Relaxed structures from a DFT study of interstitial H near the interface of amorphous Al2O3 on amorphous Si3N4

They can include metastable forms and reference structures, such as a clean host or a free molecule. Learned potentials proposed many of the starting structures, and made any amorphous part.

A periodic cell (Al104HN144O156Si108, charge -1), relaxed in HSE06:
513
Lattice="11 11 0 -11 11 0 0 0 22.616" pbc="T T T"
Si 0.885 6.192 0.144
Si 0.873 17.195 0.141
O 0.111 4.737 0.226
Si -5.154 12.137 0.23
Si 5.839 12.137 0.224
N -4.367 13.67 0.229
N 6.608 13.682 0.214
O 0.115 15.737 0.232
N 4.527 4.817 0.304
N 4.53 15.851 0.268
N -0.262 1.923 0.414
N 0.129 10.228 0.442
N -0.264 12.921 0.41
N 0.134 21.233 0.448
O 0.02 7.516 0.513
O 0.017 18.522 0.511
Si -0.855 8.88 0.714
Al 2.011 9.892 0.747
Si -0.857 19.888 0.721
N 2.281 3.218 0.797
Al -8.985 9.902 0.752
N 2.289 14.221 0.771
Si -4.995 15.187 0.774
Si 6.001 15.202 0.751
Al -2.195 2.364 0.962
Al -2.214 13.369 0.954
O -2.384 11.561 1.111
O 8.612 11.564 1.108
Si -7.823 12.745 1.077
Si 3.172 12.739 1.067
N 2.195 6.021 1.193
N 2.201 17.031 1.169
Si 3.148 4.606 1.298
N -9.024 11.615 1.341
N 1.97 11.61 1.33
Si 3.151 15.614 1.271
Si 3.305 7.305 1.405
N -4.091 9.128 1.379
N 6.91 9.128 1.388
Si 3.305 18.315 1.403
Si 0.308 0.655 1.514
Si 0.302 11.651 1.509
N -2.23 6.039 1.662
N -2.228 17.038 1.676
N -4.92 11.571 1.81
N 6.078 11.576 1.806
N -8.513 8.679 2.02
N 2.487 8.675 2.018
Si -3.491 10.696 1.984
Si 7.505 10.698 1.982
N -4.569 4.662 2.334
N -1.492 8.984 2.264
N -1.489 19.985 2.271
N -6.31 6.997 2.385
N 4.689 6.995 2.395
N -4.567 15.65 2.358
Si -5.146 8.345 2.516
Si 5.851 8.343 2.521
N 4.043 12.874 2.543
Si -2.358 7.493 2.615
N -6.95 12.876 2.552
Si -2.36 18.495 2.621
N -2.169 3.165 2.68
Si -2.856 4.743 2.66
N -2.167 14.162 2.683
Si -2.854 15.742 2.671
N 3.673 4.485 2.991
Si -6.103 11.398 3.045
Si 4.894 11.398 3.04
N 3.678 15.483 2.964
N -0.074 0.319 3.147
N -6.169 9.585 3.12
N 4.829 9.587 3.12
N -0.074 11.315 3.144
Si 5.099 5.454 3.17
Si 5.099 16.457 3.161
N -3.918 7.479 3.341
N 7.081 7.48 3.349
Si -7.81 9.288 3.457
Si 3.187 9.287 3.454
Si -1.299 10.127 3.586
Si 9.7 10.131 3.588
N -2.906 10.776 3.636
N 8.095 10.784 3.634
Si -7.627 13.935 3.722
Si 3.37 13.936 3.71
N -8.144 10.951 3.898
N 2.853 10.951 3.894
N 1.687 2.507 3.976
Si 1.337 11.836 4.049
N 1.685 13.508 3.97
N 0.354 4.931 4.131
N -1.541 7.207 4.05
Si -9.661 11.837 4.051
N 0.357 15.933 4.133
N -1.541 18.207 4.055
Si -2.141 3.111 4.436
N -2.579 4.969 4.445
Si -2.14 14.106 4.437
N 5.614 11.723 4.544
N -2.573 15.966 4.455
N -5.385 11.716 4.55
Si -0.86 5.821 4.692
Si -3.762 6.438 4.704
Si -0.86 16.821 4.695
Si -3.76 17.437 4.71
N -5.304 5.644 4.784
N -5.3 16.644 4.791
Si 0.708 3.572 4.975
Si -3.779 11.437 4.972
Si 7.219 11.443 4.968
Si 0.707 14.571 4.973
N -8.241 8.799 5.114
N 2.755 8.798 5.111
N -0.96 9.501 5.16
N -0.96 20.504 5.16
N -3.316 13.19 5.293
N 7.683 13.196 5.291
N 4.023 13.795 5.342
N -6.974 13.787 5.35
N -0.767 2.801 5.496
N -0.766 13.796 5.494
Si -1.674 7.977 5.591
Si -8.273 10.495 5.592
Si 2.725 10.494 5.589
Si -1.673 18.979 5.594
N -9.828 11.239 5.678
N 1.169 11.238 5.676
Si -6.104 12.389 5.9
Si 4.893 12.396 5.892
N -3.372 7.476 5.997
N -3.369 18.476 6
N -0.748 6.686 6.211
N -0.744 17.689 6.213
N -3.788 10.31 6.342
N 7.213 10.314 6.336
Si 5.199 5.528 6.415
Si -0.118 10.416 6.352
Si 5.2 16.529 6.412
Si -0.117 21.419 6.351
N 1.497 3.727 6.512
Si 2.95 7.833 6.477
N 1.496 14.729 6.51
Si 2.954 18.834 6.48
N -7.181 11.28 6.623
N 3.816 11.286 6.615
Si 3.167 3.439 6.692
N -6.371 7.237 6.718
N 4.624 7.237 6.715
Si 3.165 14.442 6.688
Si -3.819 13.903 6.809
Si 7.181 13.907 6.807
N 3.786 4.954 7.048
N -1.254 11.506 7.046
N 9.748 11.51 7.044
N 3.787 15.955 7.047
Si -3.816 8.671 7.085
Si 7.184 8.674 7.081
Si -0.963 2.174 7.167
N 1.845 6.731 7.23
N -4.949 12.639 7.184
N 6.048 12.644 7.177
Si -0.962 13.17 7.166
N 1.849 17.733 7.231
N -4.719 15.378 7.256
N 6.282 15.384 7.257
Si -2.63 10.694 7.543
Si 8.371 10.697 7.536
Si 0.167 6.505 7.571
N 0.45 9.424 7.622
Si 0.17 17.506 7.572
N 0.454 20.424 7.617
N -2.21 8.996 7.667
N 8.792 9 7.663
N -2.378 2.882 7.822
N -7.807 8.982 7.835
N 3.188 8.984 7.829
N -2.376 13.877 7.82
Si 0.879 3.925 8.134
N -7.508 13.524 8.123
N 3.491 13.526 8.121
Si 0.877 14.925 8.132
Si 2.937 5.838 8.239
Si -6.44 7.999 8.239
Si 4.556 8.001 8.235
Si -7.47 11.832 8.221
Si 3.529 11.833 8.215
Si 2.938 16.837 8.239
N 0.254 2.381 8.472
N -0.308 5.07 8.467
N 6.183 8.434 8.547
N 0.255 13.381 8.469
N -0.306 16.073 8.468
N -4.815 8.429 8.559
Si -0.834 8.858 8.618
Si 1.829 9.65 8.63
Si -9.171 9.65 8.628
Si -0.833 19.861 8.613
N -8.952 11.319 8.818
N 2.049 11.32 8.817
Si -4.735 12.113 8.823
Si 6.264 12.115 8.815
N -0.319 7.364 8.971
N -3.384 11.045 9.048
N 7.617 11.05 9.039
Si -4.96 15.064 9.028
Si 6.034 15.067 9.028
N -0.315 18.368 8.97
N 2.149 4.599 9.069
N 2.148 15.6 9.067
N 3.822 6.884 9.38
N -6.229 11.483 9.38
N 4.773 11.483 9.368
N 3.824 17.882 9.386
Si -2.714 3.249 9.479
Si -2.709 14.244 9.478
Si 3.262 3.429 9.589
N -3.502 4.814 9.587
N -4.297 13.551 9.569
N 6.699 13.553 9.564
Si 3.258 14.429 9.588
N -3.492 15.809 9.576
Si 1.186 1.536 9.677
Si 1.185 12.535 9.676
Si -0.415 17.033 9.95
Si -0.418 6.028 9.95
N -1.086 9.787 9.973
N -6.332 15.307 9.996
N 4.664 15.309 10
N -1.08 20.796 9.964
Si -4.81 8.444 10.295
Si 6.193 8.437 10.282
N 1.607 9.145 10.263
N 1.608 20.148 10.262
Si -2.616 10.329 10.437
Si 8.386 10.329 10.424
N 2.337 2.45 10.626
N 2.33 13.456 10.626
Al -7.929 8.12 10.695
Al 3.075 8.117 10.698
N -1.659 3.073 10.821
O 6.301 6.745 10.81
O -4.703 6.753 10.844
N -6.302 9.108 10.837
N 4.702 9.104 10.822
N -1.652 14.07 10.819
Si -3.336 5.745 10.905
O -1.789 6.193 10.915
Si 4.581 10.847 10.937
Si -3.332 16.741 10.893
O -1.787 17.196 10.911
Si 0.303 21.05 10.949
N 0.272 0.838 10.97
Al 4.574 5.802 11.04
Si 0.302 10.045 10.954
Si -6.421 10.852 10.952
N 0.271 11.833 10.967
Al 4.571 16.809 11.037
O 0.708 5.899 11.069
O 0.715 16.914 11.067
N 7.48 9.047 11.184
N -3.532 9.057 11.207
Si -1.163 1.6 11.562
Si -1.159 12.599 11.564
N -2.347 11.432 11.675
N 8.653 11.431 11.664
O 3.436 6.892 11.933
O -7.749 11.117 11.927
O 3.25 11.123 11.893
O 3.437 17.902 11.94
N -5.329 11.434 12.137
N 5.679 11.42 12.122
Al -8.352 12.768 12.31
Al 2.653 12.761 12.304
Al -1.778 3.999 12.427
O -3.333 4.987 12.443
O -0.022 9.595 12.425
Al -1.771 15.001 12.424
O -3.328 15.976 12.426
O -0.012 20.588 12.419
O 4.967 5.164 12.798
Al 0.934 5.793 12.768
O 4.965 16.176 12.805
Al 0.944 16.801 12.766
Al -3.648 11.319 12.898
Al 7.359 11.304 12.888
Al -3.708 8.481 12.988
Al 7.319 8.458 12.961
O -7.02 13.768 13.091
O 3.992 13.767 13.085
O -1.192 2.32 13.178
O -1.18 13.326 13.176
O 1.981 4.432 13.346
O -0.44 4.7 13.262
O -0.427 15.705 13.253
O 6.175 7.228 13.393
Al -6.252 10.25 13.417
Al 4.777 10.218 13.399
Al 5.341 12.741 13.43
Al -5.659 12.765 13.446
O 1.995 15.447 13.351
O -4.84 7.25 13.476
Al 4.312 7.244 13.466
Al -6.701 7.259 13.472
O 1.424 1.705 13.707
O 1.083 7.192 13.704
Al -1.077 9.742 13.716
O 1.433 12.704 13.707
O 1.142 18.197 13.702
Al -1.057 20.726 13.716
Al -4.508 5.501 13.825
O -2.135 8.287 13.811
O 3.908 8.856 13.843
Al -4.498 16.496 13.812
O -2.111 19.271 13.799
Al 0.629 3.362 13.919
O -7.075 8.866 13.899
O 6.63 9.837 13.884
O -4.392 9.863 13.915
O -3.923 12.792 13.92
O 7.077 12.772 13.919
Al 0.636 14.361 13.91
Al 3.687 15.407 13.941
Al 3.678 4.409 13.95
O -2.27 10.923 14.262
O 8.745 10.905 14.251
O -6.516 11.597 14.505
O 4.471 11.57 14.472
O 3.733 6.153 14.727
Al -2.208 12.723 14.849
Al 8.797 12.708 14.844
O 3.822 17.175 14.782
O 0.265 9.87 14.885
O 0.289 20.866 14.882
Al 0.858 8.201 15.015
Al 0.899 19.201 15.016
O -3.142 5.985 15.089
Al -10.004 11.542 15.053
Al 0.997 11.536 15.055
O -5.051 15.314 15.145
O -3.11 16.966 15.056
O 5.965 15.29 15.157
Al -2.201 7.445 15.41
Al -2.16 18.413 15.393
O -2.251 3.422 15.485
O -2.26 14.432 15.475
Al 7.482 10.243 15.559
Al -3.545 10.295 15.586
O -0.501 1.256 15.713
O 0.559 3.562 15.691
O 3.405 3.703 15.687
O -0.502 12.256 15.712
O 0.563 14.557 15.682
O 3.396 14.69 15.662
H 5.652 7.702 15.757
O -0.496 7.409 15.965
O -0.452 18.405 15.952
O -8.67 11.144 16.115
O 2.338 11.126 16.112
Al -3.522 4.581 16.192
Al 3.07 6.761 16.21
O 2.183 8.289 16.172
Al -6.748 11.301 16.23
Al 4.266 11.256 16.196
Al -3.546 15.593 16.204
Al 3.104 17.764 16.246
O 2.212 19.289 16.192
O -2.912 8.792 16.342
O 8.141 8.76 16.342
O 6.041 10.71 16.406
O -2.849 11.895 16.439
O 8.172 11.863 16.431
O -4.98 10.721 16.484
Al 4.96 14.467 16.506
Al -0.929 3.566 16.648
O 1.715 5.694 16.593
Al -6.018 14.514 16.56
Al -0.937 14.591 16.623
O 1.75 16.686 16.574
Al 1.978 3.946 16.699
Al 1.975 14.937 16.688
O -6.128 12.799 16.924
O 4.883 12.764 16.877
Al 0.136 6.294 17.185
Al 0.17 17.299 17.189
O -1.244 5.18 17.33
Al 5.832 7.264 17.256
Al -8.676 9.728 17.264
Al 2.345 9.707 17.259
Al 6.616 12.293 17.284
Al -4.383 12.38 17.331
O -1.21 16.201 17.297
Al -1.091 11.825 17.366
Al 9.904 11.807 17.363
O 6.82 14.192 17.353
O -4.21 14.263 17.363
O -4.24 16.762 17.504
O -4.215 5.677 17.568
O 4.117 6.821 17.613
O -7.033 10.133 17.601
O 4.001 10.101 17.579
O 4.145 17.822 17.66
O -1.407 13.514 17.949
O -1.416 2.488 17.964
O -1.446 10.202 18.062
O 9.543 10.2 18.08
O -6.476 15.236 18.122
O 4.553 15.154 18.097
Al -5.158 6.976 18.244
Al -2.805 8.967 18.236
O 1.477 3.419 18.304
O -4.648 8.615 18.308
O 6.367 8.606 18.274
Al 8.191 8.944 18.252
O 1.5 14.432 18.313
O 0.473 0.811 18.368
O 0.47 11.818 18.373
O 1.348 9.275 18.596
Al -5.575 10.128 18.614
O 1.32 20.27 18.588
Al 5.423 10.07 18.654
Al 6.312 15.324 18.743
O 0.723 6.45 18.815
O -2.054 7.445 18.824
O -4.277 11.403 18.849
O 6.699 11.379 18.837
O 0.863 17.443 18.791
O -1.965 18.469 18.841
Al -4.788 15.628 18.872
Al 3.802 6.217 19.271
Al -0.023 10.283 19.279
Al 3.643 17.236 19.304
Al -0.032 21.294 19.286
Al 1.473 1.926 19.423
Al -1.796 5.771 19.376
Al 1.469 12.922 19.427
Al -1.852 16.811 19.428
Al -1.796 3.153 19.521
Al -1.83 14.206 19.482
O -3.084 4.473 19.602
O -3.11 15.525 19.604
O -7.74 12.816 19.706
O 3.259 12.802 19.704
Al -6.98 14.4 19.672
Al 4.013 14.378 19.657
O -0.676 15.511 19.746
O -0.655 4.459 19.77
O -5.645 6.17 19.846
Al 1.294 7.807 19.847
Al 1.106 4.824 19.91
O 2.924 4.824 19.944
Al 1.09 15.815 19.905
Al 1.27 18.832 19.853
O 5.368 5.969 20.008
O 3.111 7.699 19.964
O 2.94 15.798 19.981
O 3.08 18.741 19.999
O -2.999 9.449 20.094
O 7.989 9.443 20.1
O -6.473 10.183 20.154
O 4.514 10.163 20.164
O -5.291 14.395 20.181
O 5.699 14.434 20.194
Al -3.09 11.303 20.299
Al 7.893 11.288 20.3
O -0.126 8.777 20.393
O -2.861 13.104 20.35
O 8.109 13.086 20.36
O -0.123 19.799 20.423
O -1.21 11.244 20.462
O 9.785 11.259 20.466
Al -1.778 8.181 20.599
Al -1.778 19.202 20.621
O -9.595 11.53 20.701
O 1.407 11.533 20.707
O 1.044 3.144 20.921
O 1.018 14.153 20.907
Al 3.326 11.338 20.962
Al -7.664 11.367 20.957
O -1.903 6.449 21.085
O 1.124 17.318 21.149
O -1.929 17.476 21.121
O 1.141 6.321 21.157
Al -6.889 8.722 21.169
Al 4.106 8.678 21.162
Al -3.794 14.396 21.211
Al 7.221 14.409 21.221
O -5.084 8.107 21.467
O 5.896 8.094 21.482
Al -0.059 0.513 21.703
Al -0.062 11.512 21.7
Al -5.669 6.347 21.845
Al 5.315 6.291 21.828
O -4.238 11.071 21.796
O 6.75 11.066 21.797
O -8.109 9.785 21.891
O 2.874 9.752 21.88
O -4.158 5.27 22.211
Al -3.927 9.247 22.167
Al 7.05 9.232 22.173
O -2.213 3.733 22.283
O -2.12 8.772 22.282
O -2.207 14.738 22.277
O -4.159 16.252 22.255
O -2.124 19.799 22.293
N -6.802 12.211 22.41
N 4.191 12.198 22.404
Al -2.275 5.486 22.523
O 3.902 7.426 22.485
O -7.078 7.459 22.485
Al -2.306 16.485 22.54
Si 0.794 3.253 22.572
Si 0.786 14.252 22.567
